Computed values

Sb$_2$Se$_2$Te, 2D sheet, biaxial in-plane strain ε = +1.5%; PBE (remark: without LO-TO splitting); maximum zone-center phonon frequency (no LO-TO splitting) 183 cm-1
trigonal Te (P3221), +0.8% uniaxial strain along [11-20]; PBEsol+D3; lowest optical phonon frequency at Γ (imaginary shown as negative) 76.80 cm-1
Cu$_2$PtNiCo$_4$ (P2/m); r²SCAN; density of electronic states g(E) within roughly 0.2 eV on either side of the Fermi level 0.826 states/eV per atom; DOS spin polarization near E$_F$ -67.72 %; maximum local spin moment 2.023 μ_B
Ag$_8$LuNaSb$_4$ (C2/m); PET-OMAD-S (machine-learned potential); E$_f$ -0.16 eV atom⁻¹
Sc3BSn (Pm-3m), -2% uniaxial strain along [111]; PBE (remark: without LO-TO splitting); maximum zone-center phonon frequency (no LO-TO splitting) 479 cm-1
SnCu$_2$Ag (Pmn2$_1$), (001) biaxial strain, ε = +1%; PET-OMAD-S (machine-learned potential); strain energy E$_s$ 1.312 meV/atom; mean in-plane stress σ$_∥$ (positive = tensile) 1.439 GPa
ZrAl$_2$SrO$_6$ (R32), under an applied pressure of 8 GPa; PBEsol (remark: doubtful); harmonic average of the effective mass of holes over crystal directions 1.067 m_0
LaRu4P12 (Im-3), -1% biaxial strain in the (001) plane; PBEsol; atomic volume 15.1 Å^3/atom
InGa7Se8 (P3m1); PBE+D3; conduction-band effective mass 0.12 m_0
AlGaP$_2$ (P3m1); PBE; conduction-band effective mass 0.35 m_0
ZnCdMg$_2$Te$_4$ (P1); PBEsol; calculated energy gap 1.24 eV
ZrHf$_4$Se$_{10}$ (P$\bar{3}$m1); MACE-MPA-0+D3(BJ) (machine-learned potential); Hill-averaged shear modulus G$_H$ 25.31 GPa; polycrystalline Young's modulus (Hill) 59.58 GPa; elastic stiffness coefficient c$_{11}$ 112.7 GPa; elastic stiffness coefficient c$_{12}$ 13.65 GPa; elastic stiffness coefficient c$_{13}$ 5.54 GPa; elastic stiffness coefficient c$_{33}$ 38.81 GPa
CdMoTa$_2$ (Fm$\bar{3}$m); PET-MAD-S 1.6 (machine-learned potential); E$_f$ 0.29 eV atom⁻¹
Sn$_3$NbSe$_8$ (P$\bar{6}$m2); LDA; density of electronic states g(E) within roughly 0.4 eV on either side of the Fermi level 0.513 states/eV per atom
InBSb$_2$ (P3m1), under an applied pressure of 6 GPa; r2SCAN+SOC; density of electronic states g(E) within roughly 0.2 eV on either side of the Fermi level 0.424 states/eV per atom; average electron speed at the Fermi level 8.025 10⁵ m/s
SnGeO$_4$ (Cmmm), +1.5% uniaxial deformation along [100], cell otherwise fixed; AM05; strain energy E$_s$ 2.962 meV/atom; uniaxial stress (tension positive) 5.584 GPa